Calculated properties

Q: What does ωB97M-V//ωB97X-D3(BJ) give for the exchange reaction GeH2Cl2(g) + AlH3(g) → GeH3Cl(g) + AlH2Cl(g)?
A: The Eckart transmission coefficient for the highest-energy transition state at 100 °C is 1, the Eckart transmission coefficient for the highest-energy transition state at 200 °C is 1, the Eckart transmission coefficient for the highest-energy transition state at 300 °C is 1 and the Eckart transmission coefficient for the highest-energy transition state at 400 °C is 1.

Task: estimate the ωB97M-V//ωB97X-D3(BJ) result for the gas-phase ligand exchange SnH2(CH3)2 + SiH4 → SnH3(CH3) + SiH3CH3.
Answer: Eckart transmission coefficient for the highest-energy transition state at 100 °C 1.2, Eckart transmission coefficient for the highest-energy transition state at 200 °C 1.1, Eckart transmission coefficient for the highest-energy transition state at 300 °C 1.1 and Eckart transmission coefficient for the highest-energy transition state at 400 °C 1

Q: What does ωB97M-V//ωB97X-D3(BJ) give for the gas-phase protolysis Co(Me-amd)2 + N2H4 → Co(Me-amd)(NH2NH) + HMe-amd (HMe-amd: N,N'-dimethylacetamidine, Me-amd: N,N'-dimethylacetamidinate)?
A: The Eckart transmission coefficient for the highest-energy transition state at 100 °C is 1, the Eckart transmission coefficient for the highest-energy transition state at 200 °C is 1, the Eckart transmission coefficient for the highest-energy transition state at 300 °C is 1 and the Eckart transmission coefficient for the highest-energy transition state at 400 °C is 1.

Task: estimate the ωB97M-V//ωB97X-D3(BJ) result for the protonolysis reaction SiH3N(CH3)2(g) + (CH3)2NNH2(g) → SiH3NHN(CH3)2(g) + HN(CH3)2(g).
Answer: Eckart transmission coefficient for the highest-energy transition state at 100 °C 3.8, Eckart transmission coefficient for the highest-energy transition state at 200 °C 2.2, Eckart transmission coefficient for the highest-energy transition state at 300 °C 1.7 and Eckart transmission coefficient for the highest-energy transition state at 400 °C 1.4